{"formula": "Ba3Sr3Mg3Zn2HgN3", "sg": "Pmmm, No. 47", "xc": "HSE", "density of states within about 0.4 eV of the Fermi energy [states/eV per atom]": 0.566, "largest normal-mode wavenumber at the simulation cell's Brillouin-zone center [1/cm]": 557.3}
{"formula": "TiTaWRu", "sg": "P4mm, No. 99", "xc": "r²SCAN", "density of states within about 0.4 eV of the Fermi energy [states/eV per atom]": 0.538}
{"formula": "Ca5SbP2", "sg": "I4/mcm, No. 140", "case": "neutral V_Ca defect (3-fold site), supercell size: 32 atoms", "xc": "HSE", "density of states within about 0.4 eV of the Fermi energy [states/eV per atom]": 0.192}
{"formula": "MgAg14Al", "sg": "Amm2, No. 38", "xc": "GGA-PBEsol", "remark": "doubtful", "density of states within about 0.4 eV of the Fermi energy [states/eV per atom]": 0.307}
{"formula": "Zr3Zn3N", "sg": "Fd-3m", "case": "P substituting for N, 1 in 4", "xc": "LDA", "remark": "doubtful: the average over energy may be far from the value at the Fermi level itself, and can even change the other way", "density of states within about 0.4 eV of the Fermi energy [states/eV per atom]": 0.657}
{"formula": "W2V2S5Te3", "sg": "P3m1", "case": "neutral Cu interstitial, 36-atom cell", "xc": "BEEF-vdW", "density of states within about 0.4 eV of the Fermi energy [states/eV per atom]": 0.401, "spin polarization P close to the Fermi level [%]": -24.28, "net spin magnetization integrated over the cell [μB]": 3.695, "maximum local spin moment [μB]": 0.730}
{"formula": "ZrTiTe4", "sg": "P2/m", "xc": "optPBE-vdW", "density of states within about 0.4 eV of the Fermi energy [states/eV per atom]": 0.482}
{"formula": "WMo2VSe8", "sg": "P3m1", "case": "neutral W interstitial, 36-atom cell", "xc": "rVV10", "density of states within about 0.4 eV of the Fermi energy [states/eV per atom]": 0.108, "net spin magnetization integrated over the cell [μB]": 0.000, "maximum local spin moment [μB]": 0.000}
{"formula": "Ru2Al3", "sg": "I4/mmm, No. 139", "xc": "HSEsol", "density of states within about 0.4 eV of the Fermi energy [states/eV per atom]": 0.194}
{"formula": "TiAuAlGa", "sg": "Pmmm, No. 47", "xc": "r²SCAN", "density of states within about 0.4 eV of the Fermi energy [states/eV per atom]": 0.457, "TiAuAl2–TiAuGa2 mixing energy (P4/mmm endmembers as reference) [meV atom⁻¹]": -2.530}
{"formula": "Ti3NbMn4", "sg": "Pmmm, No. 47", "xc": "optB88-vdW", "density of states within about 0.4 eV of the Fermi energy [states/eV per atom]": 1.029}
{"formula": "ZrMoSeTe3", "sg": "P3m1", "case": "neutral Zr-on-Mo antisite, 24-atom cell", "xc": "optB86b-vdW", "density of states within about 0.4 eV of the Fermi energy [states/eV per atom]": 0.644}
{"formula": "Hf3Zr7Ga3Sb3", "sg": "P-62m, No. 189", "case": "neutral Hf_Zr defect (15-fold site), supercell size: 32 atoms", "xc": "SG4", "density of states within about 0.4 eV of the Fermi energy [states/eV per atom]": 0.617}
{"formula": "Nb3Te4", "sg": "P63/m, No. 176", "case": "Sc_Nb defect, 5.56% Sc-doped", "xc": "r2SCAN+SOC", "density of states within about 0.4 eV of the Fermi energy [states/eV per atom]": 0.397}
{"formula": "Ti3TeSe2", "sg": "C2/m, No. 12", "xc": "HLE17", "density of states within about 0.4 eV of the Fermi energy [states/eV per atom]": 0.740}
{"formula": "TiNb3C2N2", "sg": "R3m, No. 160", "case": "neutral V_Ti defect, supercell size: 32 atoms", "xc": "LDA", "density of states within about 0.4 eV of the Fermi energy [states/eV per atom]": 0.339}